Simulation summary

Task: estimate the r2SCAN+rVV10 result for Br-substituted anatase TiO2(101), with 1.7 O/nm² of the initially bare surface replaced by 2 Br per O (1.16 nm² cell) (remark: from a provisional projection).
Answer: average ICOHP of the Br-Ti bonds for added Br coordinated to 2 Ti -2.58 eV and ICOBI-derived mean bond order of Br–Ti bonds formed by added Br having 2 Ti in the first coordination shell 0.53